Calculated properties

- NiGe(010)/Ge(001) contact with P dopant atoms on interfacial Ge sites, 2D concentration of 1.55×10¹⁴ atoms per cm²: r2SCAN meta-GGA (remark: the reference site may not be converged; a lone dopant may differ; an idealized interface; this method failed its lab check) impurity energy at the interface relative to the Ge interior -1.28 eV, E<sub>seg</sub> (relative to bulk NiGe) -0.23 eV, impurity energy in bulk NiGe relative to bulk germanium -1.05 eV